With PW91, we obtain for corundum-type In2O3 (space group R-3c) an electron effective mass of 0.15 electron masses. Experiment gives In2O3 (Ia-3) an electron mass of 0.3 m_e (density-of-states).

Calculations on Cd<sub>3</sub>Mg<sub>4</sub>O<sub>7</sub> (space group Imm2) with DFT-LDA yield an electron effective mass of 0.23 electron masses.

With r2SCAN meta-GGA, we obtain for Au<sub>2</sub>O<sub>3</sub> (space group Fdd2) an electron effective mass of 0.90 electron masses.

With PBE+D3(BJ), we obtain for low quartz (O<sub>2</sub>Si) (+1.5% (11-20) biaxial strain, out-of-plane dimension fixed) an electron effective mass of 0.50 electron masses. As measured, O2Si (amorphous) has an electron mass of 0.5 m_e (film, tunnelling effective mass, thermally grown thin oxide, Fowler-Nordheim tunnelling).

Calculations on Al<sub>5</sub>In<sub>3</sub>Sb<sub>8</sub> (space group Cm) with BLYP+D3 yield an electron effective mass of 0.06 electron masses.

With DFT (PBEsol), we obtain for CsI<sub>6</sub>PtRb (space group F-43m) ((111)-plane biaxial strain: -1.6%) (remark: doubtful: the gap is so narrow that the bands may be inverted) an electron effective mass of 0.29 electron masses.

Calculations on GeSi<sub>7</sub>Sn<sub>2</sub> (space group Cm) ((010)-plane biaxial strain: -1%) with GLLB-SC (remark: doubtful) yield an electron effective mass of 0.27 electron masses.

With DFT (PBE), we obtain for BaCu<sub>2</sub>Se<sub>4</sub>Sn (space group Ama2) an electron effective mass of 0.12 electron masses.